Calculated properties

According to PBEsol, HfMn₂Nb (P4/mmm) has a unit-cell parameter a of 3.065 Å, a lattice parameter c of 6.146 Å, a crystallographic density Dx of 10.96 g/cm3 and a mean NN distance of 2.638 Å.

At the r2SCAN level, AsPd₅Pt (P4/mmm) (biaxial ε∥ = -0.75%, (001) plane) shows a unit-cell parameter a of 3.930 Å, a lattice parameter c of 7.076 Å, a crystallographic density Dx of 12.19 g/cm3, a mean NN distance of 2.562 Å, a shortest As–neighbor distance in the first coordination shell of 2.476 Å and a longest As bond length in the first coordination shell of 2.476 Å.